First-principles data

| Formula | Space group | Functional | Lowest q = 0 optical phonon frequency ν_opt (minus sign if imaginary) [cm^-1] |
|---|---|---|---|
| Ti3SbO2 | P-3m1 | HISS | 37.12 |